When neutral Li in an interstitial position (Li_i) in TlGeVCl6 [P312, trigonal] (periodic cell with 27 atoms) is calculated with HSE06, the total spin magnetic moment of the cell is 7 μB.
When substitutional Y on the Gd site (Y_Gd) (site 2 of 2) in gadolinium indate [P63cm, hexagonal] (substitution level 1/6) is calculated with r²SCAN, the total spin magnetic moment of the cell is 35 μB and the max. atomic spin moment m_s is 6.931 μB.
When substitutional Sn on the Ga site (Sn_Ga) in AgZn2GaSe4 [Pm, monoclinic] (substitution level 1/4) is calculated with PBEsol (remark: doubtful: the moment doesn't fit the electron count, so bands are partly filled on this k-mesh), the total spin magnetic moment of the cell is 0.853 μB and the max. atomic spin moment m_s is 0.130 μB.
When Nb substituting for Ni in Ni [Fm-3m] (1 in 27) is calculated with r²SCAN (remark: doubtful), the total spin magnetic moment of the cell is 16.88 μB.
When Re substituting for Hf in cotunnite HfO2 [Pnma] (1 in 8) is calculated with PBEsol, the total spin magnetic moment of the cell is 3 μB.
When a neutral Br vacancy (V_Br) in thallium(I) bromide [Cmcm, orthorhombic] (periodic cell with 24 atoms) is calculated with rev-vdW-DF2 (remark: doubtful: the moment doesn't fit the electron count, so bands are partly filled on this k-mesh), the total spin magnetic moment of the cell is 0.774 μB and the max. atomic spin moment m_s is 0.065 μB.
We ran r²SCAN on a neutral Y vacancy (V_Y) in YScN2 [R-3m, rhombohedral] (periodic cell with 28 atoms) (remark: doubtful: the moment doesn't fit the electron count, so bands are partly filled on this k-mesh) and found that its total spin magnetic moment of the cell is 2.325 μB and its max. atomic spin moment m_s is 0.307 μB.
We ran r²SCAN on As substituting for Te (site 1 of 2) in CdZn3S2Te2 [P3m1] (1 in 8) (remark: doubtful: the moment doesn't fit the electron count, so bands are partly filled on this k-mesh) and found that its total spin magnetic moment of the cell is 0.556 μB and its max. atomic spin moment m_s is 0.094 μB.
When substitutional Rh on the Mg site (Rh_Mg) in antifluorite dimagnesium carbide (x_Rh = 3.85%) is calculated with PBEsol (remark: doubtful: the cell's symmetry or starting geometry may have kept it from a lower structure), the total spin magnetic moment of the cell is 2.916 μB and the max. atomic spin moment m_s is 0.963 μB.
When a neutral S vacancy (V_S) (next to 1 Mg and 3 Y) in Mg2Y3CrS8 [R-3m, rhombohedral] (periodic cell with 28 atoms) is calculated with PBEsol, the total spin magnetic moment of the cell is 6 μB and the max. atomic spin moment m_s is 2.820 μB.
When Ga substituting for Hg in Mg3HgTe4 [P-43m] (1 in 4) is calculated with r²SCAN+D4, the total spin magnetic moment of the cell is 0.926 μB and the max. atomic spin moment m_s is 0.210 μB.
We ran BLYP on a neutral P vacancy (V_P) in Sr3Ca3As4P2 [P-62m, hexagonal] (periodic cell with 36 atoms) (remark: doubtful) and found that its total spin magnetic moment of the cell is 0.250 μB and its max. atomic spin moment m_s is 0.039 μB.
When I substituting for S (site 2 of 2) in 3R-MoS2 [R3m] (1 in 32) is calculated with rVV10, the total spin magnetic moment of the cell is 1 μB and the max. atomic spin moment m_s is 0.186 μB.
When substitutional Ce on the Ta site (Ce_Ta) in tantala [Pmmn, orthorhombic] (x_Ce = 12.5%) is calculated with PBE0 (remark: doubtful), the total spin magnetic moment of the cell is 0.000 μB and the max. atomic spin moment m_s is 0.085 μB.
When substitutional Ni on the Cr site (Ni_Cr) in magnesium chromite [I41/amd, tetragonal] (substitution level 1/8) is calculated with optB88-vdW (remark: doubtful: the moment doesn't fit the electron count, so bands are partly filled on this k-mesh), the total spin magnetic moment of the cell is 1.472 μB and the max. atomic spin moment m_s is 2.585 μB.
We ran r²SCAN on substitutional Ti on the Ag site (Ti_Ag) in chalcopyrite silver aluminum telluride (substitution level 1/8) (remark: doubtful: the run may have ended in a false, metastable or unconverged electronic or spin state) and found that its total spin magnetic moment of the cell is 2.926 μB.